DFT results

AgPd2AuO4 (silver palladium gold oxide) [P2/m, No. 10], sulfur replacing oxygen (3-fold site), site fraction 1/12 / SevenNet-0 (machine-learned potential) / substitution energy: 0.73 eV
As4 Be1 Cd1 Ge2 [I-4, No. 82], aluminum replacing cadmium, site fraction 1/5 / MACE-MPA-0 (machine-learned potential) / substitution energy: -0.55 eV
chalcopyrite ZnSnP2, magnesium replacing tin, site fraction 1/10 / LDA+U (remark: doubtful) / net spin moment of the cell: 0.015 μB
Ca2 Ga4 Ge1 La1 Si3 Y1 [Cm, No. 8] / DFT (r2SCAN) / formation energy: -0.63 eV/atom